compound; case; theory; remark; result
α-cristobalite SiO2(101) with 4.9 single silanols per nm²; reaction aniline → NHPh* + H* (by N-H scission, opening one of the surface's Si-O bonds), 1.63 nm² cell; rev-vdW-DF2//r2SCAN+rVV10; r2SCAN+rVV10 missed its lab check on barriers; "activation energy E_a referenced to the adsorbed state 2.07 eV; apparent activation energy relative to the separated reactants 1.29 eV"
silicon (100)-(2×1) with a single chlorine on each dimer atom; "etch step (*Si)2GeCl2 + Cl2(g) → (*Si)GeCl3 + *SiCl (Cl2 breaking the Ge-Si back bond; once the site has reacted with 1 Cl2; Ge in place of the reacting Si atom), surface area of 1.18 nm² per cell"; HSE06-D3(BJ)//r2SCAN+rVV10 with a CCSD(T) cluster correction; "r2SCAN+rVV10 missed its lab check on barriers; a lower path may exist; includes the strain of a crowded layer"; "activation energy E_a, referenced to the adsorbed state 0.89 eV; E_TS relative to the separated reactants 0.72 eV; reverse activation energy 2.96 eV; E_a,overall (largest rise from any state to a later one) 0.89 eV"